formula	symmetry	system	method	surface energy [J/m2]
NaIBr₂(112̄0) surface	P6₃/mmc	11.5 Å thin film	DFT-r2SCAN	0.12
Rh₅Sn(010) surface	Cmmm	5.8 Å thin film	DFT-PBEsol	2.84